DFT results

| Formula | Space group | System | Functional | Result |
|---|---|---|---|---|
| rhombohedral Sr<sub>2</sub>NBr | R3m, rhombohedral | - | DFT-PBEsol | effective mass of electrons 0.25 m_0 |
| trigonal Sn<sub>2</sub>SiC | P3m1, trigonal | uniaxial [0001] strain of -1% | DFT (r2SCAN) | mean atomic volume 21.3 Å^3/atom |